First-principles data

1. YCa<sub>5</sub>Ge<sub>3</sub> (Imm2): r²SCAN density 3.13 g/cm³, cohesive energy 3.61 eV/atom, D(E<sub>F</sub>) 0.479 per eV per atom
2. V<sub>3</sub>TiPt<sub>6</sub>Te<sub>3</sub>Se<sub>9</sub>S<sub>8</sub> (P3): r²SCAN density 6.56 g/cm³, energy above the lowest-energy combination of other phases 33 meV atom⁻¹, cohesive energy 4.22 eV/atom, D(E<sub>F</sub>) 0.19 per eV per atom